Simulation summary

* WTiN [C2/m, No. 12]: r²SCAN density 11.27 g/cm³, mean distance to the nearest neighbour 2.089 Å, lattice constant a 9.976 Å, lattice constant b 2.868 Å, lattice constant c 5.125 Å, β of the conventional cell 98.85 °
* MgZr3Pt2AuAl2 [Amm2]: r²SCAN density 9.412 g/cm³, mean distance to the nearest neighbour 2.707 Å, lattice constant a 3.654 Å, lattice constant b 12.50 Å, lattice constant c 7.255 Å, mean distance from the Au site to its 9 nearest neighbours 2.735 Å
* silicon tetrahydride [I-43m, No. 217]: HSE06+D3 density 0.758 g/cm³, mean distance to the nearest neighbour 1.481 Å
* PbSi2 [P2/m]: r²SCAN density 5.597 g/cm³, mean distance to the nearest neighbour 2.463 Å, lattice constant a 7.296 Å, lattice constant b 4.193 Å, lattice constant c 10.22 Å, β of the conventional cell 91.75 °
* CaZnN [P42/mmc]: r²SCAN density 4.057 g/cm³, mean distance to the nearest neighbour 2.119 Å, lattice constant a 3.817 Å, lattice constant c 6.714 Å, mean distance from the Zn site to its 2 nearest neighbours 1.908 Å
* CuYIn [P6_3/mmc, No. 194]: PBEsol density 7.101 g/cm³, mean distance to the nearest neighbour 2.804 Å, lattice constant a 4.556 Å, lattice constant c 6.954 Å, mean distance from the In site to its 10 nearest neighbours 3.029 Å
* ordered GaP0.6Sb0.4 [I-4m2, No. 119]: r²SCAN density 4.857 g/cm³, mean distance to the nearest neighbour 2.444 Å, lattice constant a 4.045 Å, mean distance from the Ga site to its 4 nearest neighbours 2.481 Å
* LiAg5Sb2O8 [P-4]: PBEsol density 6.604 g/cm³, mean distance to the nearest neighbour 2.016 Å, lattice constant a 5.923 Å, lattice constant c 6.578 Å, mean distance from Ag to its 4 nearest neighbours 2.363 Å, mean distance from Li to its 4 nearest neighbours 2.022 Å
* PdS2F [C222_1, No. 20]: r²SCAN density 4.766 g/cm³, mean distance to the nearest neighbour 2.052 Å, lattice constant a 6.206 Å, lattice constant b 7.493 Å, lattice constant c 5.681 Å, mean distance from the S site to its first shell of neighbours 1.943 Å
* sodium germyl [P2_1/m, No. 11]: r²SCAN density 2.366 g/cm³, mean distance to the nearest neighbour 1.768 Å, lattice constant a 4.486 Å, lattice constant b 4.975 Å, lattice constant c 6.223 Å, β of the conventional cell 94.69 °
* Zr4RuRh [P4/mmm]: r²SCAN density 8.228 g/cm³, mean distance to the nearest neighbour 2.839 Å, lattice constant a 3.296 Å, lattice constant c 10.57 Å, mean distance from the Rh site to its 8 nearest neighbours 2.845 Å
* vacancy-ordered double perovskite cesium hexabromozirconate: HSE06 density 4.010 g/cm³, mean distance to the nearest neighbour 2.922 Å, lattice constant a 11.15 Å, mean distance from the Zr site to its 6 nearest neighbours 2.629 Å [measured: a = 10.91 Å (K2PtCl6 type)]
* Sr2ZnN2 [C2/m, No. 12]: r²SCAN density 4.672 g/cm³, mean distance to the nearest neighbour 2.153 Å, lattice constant a 11.71 Å, lattice constant b 5.273 Å, lattice constant c 7.645 Å, β of the conventional cell 126.0 °
* Mg2Zn3S4Se [Imm2, No. 44]: r²SCAN density 3.505 g/cm³, mean distance to the nearest neighbour 2.380 Å, lattice constant a 3.916 Å, lattice constant b 3.927 Å, lattice constant c 27.85 Å, mean distance from the Mg site to its 4 nearest neighbours 2.461 Å
* Al2SbBi [P-4m2]: r²SCAN density 5.185 g/cm³, mean distance to the nearest neighbour 2.704 Å, lattice constant a 4.432 Å, lattice constant c 6.272 Å, mean distance from the Al site to its 4 nearest neighbours 2.715 Å
* Ca2Pd3Sn2 [R3m, No. 160]: r²SCAN density 7.072 g/cm³, mean distance to the nearest neighbour 2.846 Å, lattice constant a 4.726 Å, lattice constant c 23.19 Å, mean distance from the Ca site to its first shell of neighbours 3.134 Å
* zinc-blende CdTe [F-43m], -1.6% uniaxial strain along [110]: HSE06 density 5.671 g/cm³, mean distance to the nearest neighbour 2.834 Å, shortest distance from Te to its first shell of neighbours 2.834 Å, longest distance from Te to its first shell of neighbours 2.840 Å, mean transverse strain 0.516 % [measured: unstrained CdTe (sphalerite, F-43m): density = 5.8569 g/cm³ (298 K, X-ray density)]
* SrSiO3 [Pm-3m], -2.4% uniaxial strain along [110]: r²SCAN density 5.612 g/cm³, mean distance to the nearest neighbour 1.961 Å, shortest distance from Sr to its first shell of neighbours 2.528 Å, longest distance from Sr to its first shell of neighbours 2.590 Å, mean transverse strain 0.514 % [measured: unstrained SrSiO3 (hexagonal SrSiO3): density = 3.65 g/cm³ (single crystal)]
* Ta6NiPt [Pm-3, No. 200]: r²SCAN density 16.60 g/cm³, mean distance to the nearest neighbour 2.625 Å, lattice constant a 5.117 Å, mean distance from Pt to its 12 nearest neighbours 2.863 Å, mean distance from Ni to its 12 nearest neighbours 2.858 Å
* Bi4PdRh [P2/m]: r²SCAN density 11.60 g/cm³, mean distance to the nearest neighbour 2.924 Å, mean distance from Pd to its 8 nearest neighbours 2.927 Å, mean distance from Rh to its 8 nearest neighbours 2.927 Å
* BaMgZn [P4/nmm, No. 129]: r²SCAN density 3.958 g/cm³, mean distance to the nearest neighbour 3.081 Å, lattice constant a 4.609 Å, lattice constant c 8.964 Å, mean distance from the Zn site to its 4 nearest neighbours 2.882 Å
* BaAgSiGe2 [I4mm, No. 107]: r²SCAN density 6.254 g/cm³, mean distance to the nearest neighbour 2.783 Å, lattice constant a 4.607 Å, lattice constant c 10.47 Å, mean distance from the Ag site to its 5 nearest neighbours 2.659 Å
* ZrTa3Ge4Te4 [I4mm, No. 107]: r2SCAN+D3(BJ) density 8.977 g/cm³, mean distance to the nearest neighbour 2.729 Å, lattice constant a 5.140 Å, lattice constant c 20.09 Å, mean distance from Ge to its 8 nearest neighbours 2.644 Å
* Sn2Hg2ZnS5 [I-4m2, No. 119]: r²SCAN density 5.341 g/cm³, mean distance to the nearest neighbour 2.568 Å, lattice constant a 4.070 Å, lattice constant c 32.44 Å, mean distance from the Sn site to its 4 nearest neighbours 2.772 Å
* AgCuMgSiSe4 [I-4]: r²SCAN density 4.774 g/cm³, mean distance to the nearest neighbour 2.393 Å, lattice constant a 5.772 Å, lattice constant c 11.27 Å, mean distance from the Mg site to its 4 nearest neighbours 2.615 Å
* VCu3 [Pm-3m, No. 221]: r²SCAN density 7.966 g/cm³, mean distance to the nearest neighbour 2.611 Å, lattice constant a 3.693 Å, mean distance from the Cu site to its 12 nearest neighbours 2.611 Å
* ZrTi2Nb6 [Fmmm]: r²SCAN density 7.479 g/cm³, mean distance to the nearest neighbour 2.786 Å, lattice constant a 4.695 Å, lattice constant b 9.915 Å, lattice constant c 14.20 Å, mean distance from Ti to its 14 nearest neighbours 3.077 Å
* HfW2AlN4 [P3m1]: r²SCAN density 10.85 g/cm³, mean distance to the nearest neighbour 1.957 Å, lattice constant a 3.057 Å, lattice constant c 11.90 Å, mean distance from the Hf site to its 4 nearest neighbours 2.057 Å
* Sr2PdCuP2 [P-6m2, No. 187]: PBEsol density 5.419 g/cm³, mean distance to the nearest neighbour 2.634 Å, lattice constant a 4.077 Å, lattice constant c 8.666 Å, mean distance from the Sr site to its 12 nearest neighbours 3.199 Å
* TlGaCl2F4 [C2/m]: r²SCAN density 5.299 g/cm³, mean distance to the nearest neighbour 2.056 Å, lattice constant a 9.747 Å, lattice constant b 6.344 Å, lattice constant c 4.929 Å, β of the conventional cell 120.0 °
* hafnium monosulfide [P6_3mc, No. 186]: r²SCAN density 8.406 g/cm³, mean distance to the nearest neighbour 2.467 Å, lattice constant a 3.447 Å, lattice constant c 8.083 Å, shortest distance from Hf to another atom 2.467 Å
* HfPbO4 [Pmmm, No. 47]: r²SCAN density 9.415 g/cm³, mean distance to the nearest neighbour 2.099 Å, lattice constant a 3.287 Å, lattice constant b 6.937 Å, lattice constant c 6.956 Å, mean distance from the Pb site to its 6 nearest neighbours 2.148 Å